Calculated properties

InSc5N6 (Cm, No. 8) by rev-vdW-DF2 => me* 0.55 m0